We ran DFT-r2SCAN on NiPdZn2As2 [P-4m2] (+1.5% uniaxial strain along [100]) (remark: without LO-TO splitting) and found that its ω_max(Γ) is 232 1/cm. We ran DFT-HSE06 on LaBiGa2O6 [R3] (remark: without LO-TO splitting) and found that its ω_max(Γ) is 716 1/cm.